In2SbAs [P-4m2], neutral Sb vacancy, 32-atom cell, from the pure elements by RPBE (remark: doubtful: it includes the strain energy of another functional's geometry) → E_form 1.8 eV